## CsKGeS3 (space group C2/m)
r2SCAN+rVV10 results
mean Bader charge (Cs): 0.82 e
mean Bader charge (K): 0.84 e
mean Bader charge (Ge): 1.41 e
mean Bader charge (S): -1.02 e

## Nd2NiGa12 (space group P4/nbm)
r2SCAN results
mean Bader charge (Nd): 1.44 e
mean Bader charge (Ni): -0.58 e
mean Bader charge (Ga): -0.19 e

## Co2MnO6 (space group P-1)
r2SCAN+U+rVV10 results
mean Bader charge (Co): 1.68 e
mean Bader charge (Mn): 2.00 e
mean Bader charge (O): -0.89 e

## CsInAl2Br8 (space group R-3)
r2SCAN+rVV10 results
mean Bader charge (Cs): 0.87 e
mean Bader charge (In): 0.78 e
mean Bader charge (Al): 2.36 e
mean Bader charge (Br): -0.80 e

## Sr2Pd5Cu5 (space group Pmmm)
r2SCAN results
mean Bader charge (Sr): 1.41 e
mean Bader charge (Pd): -0.54 e
mean Bader charge (Cu): -0.03 e

## MgCu2-type SmRu2
r2SCAN results
mean Bader charge (Sm): 1.42 e
mean Bader charge (Ru): -0.71 e

## Sr2Pt3Au4 (space group Fmmm)
r2SCAN results
mean Bader charge (Sr): 1.43 e
mean Bader charge (Pt): -0.44 e
mean Bader charge (Au): -0.38 e

## half-Heusler MgCuSn
r2SCAN results
mean Bader charge (Mg): 1.58 e
mean Bader charge (Cu): -1.04 e
mean Bader charge (Sn): -0.54 e